Computed values

3C-SiC, ion: Cu, by: interstitial, directions: 1
functional: r²SCAN (on a learned potential's structures, which DFT didn't relax again where its forces were small, with any size correction from that potential's own relaxations)
copper interstitial migration energy along the most favorable pathway: 1.66 eV

La3InTe2 in Cmcm
functional: r²SCAN+rVV10
computed band gap E_g: 0.00 eV